Within r²SCAN, GaAlP2 (I-42d) is found to have a nearest neighbours (Al–P) of 2.37 Å and a nearest neighbours (Ga–P) of 2.37 Å.
Within r2SCAN+U, ZrV2O6 (Cm) is found to have a nearest neighbours (V–O) of 1.76 Å and a nearest neighbours (Zr–O) of 2.09 Å.
Within r2SCAN+rVV10, AsP3 (Pm) is found to have a nearest neighbours (P–P) of 2.27 Å and a nearest neighbours (As–P) of 2.39 Å.
Within r2SCAN+rVV10, AgVP2S6 (P2/c) is found to have a nearest neighbours (P–S) of 1.97 Å, a nearest neighbours (V–S) of 2.42 Å and a nearest neighbours (Ag–S) of 2.69 Å.
Within r²SCAN, CaGe2O5 (Pbam) is found to have a nearest neighbours (Ge–O) of 1.82 Å and a nearest neighbours (Ca–O) of 2.32 Å.
Within r2SCAN+rVV10, YBiOS2 (P4/nmm) is found to have a nearest neighbours (Y–O) of 2.24 Å and a nearest neighbours (Bi–S) of 2.51 Å.
Within r²SCAN, Ca3Pd4As4 (Immm) is found to have a nearest neighbours (Pd–As) of 2.42 Å, a nearest neighbours (Ca–Pd) of 3.16 Å and a nearest neighbours (Ca–As) of 3.18 Å.
AgMn(PO4)2 (C2/m) was studied in r²SCAN, where its nearest neighbours (P–O) equals 1.51 Å, its nearest neighbours (Mn–O) equals 1.84 Å and its nearest neighbours (Ag–O) equals 2.07 Å.
Within r²SCAN, zinc-blende carborundum is found to have a nearest neighbours (Si–C) of 1.89 Å.
Within r²SCAN, TiCrAs (P-62m) is found to have a nearest neighbours (Cr–As) of 2.45 Å and a nearest neighbours (Ti–As) of 2.68 Å.
Within r²SCAN, Ti3C2N (Immm) is found to have a nearest neighbours (Ti–C) of 2.14 Å and a nearest neighbours (Ti–N) of 2.15 Å.
Within r2SCAN+rVV10, Sr2PtZn (R3m) is found to have a nearest neighbours (Pt–Zn) of 2.54 Å, a nearest neighbours (Sr–Pt) of 3.22 Å and a nearest neighbours (Sr–Zn) of 3.22 Å.
Within r2SCAN+U, CaFe4O6 (Cmcm) is found to have a nearest neighbours (Fe–O) of 1.93 Å and a nearest neighbours (Ca–O) of 2.30 Å.
Within r²SCAN, Zr8C2N (C2/m) is found to have a nearest neighbours (Zr–C) of 2.23 Å and a nearest neighbours (Zr–N) of 2.25 Å.
Within r2SCAN+rVV10, Zr2Te3 (R-3) is found to have a nearest neighbours (Zr–Te) of 2.90 Å.
Within r²SCAN, Li8NbO6 (P-1) is found to have a nearest neighbours (Li–O) of 1.86 Å and a nearest neighbours (Nb–O) of 2.01 Å.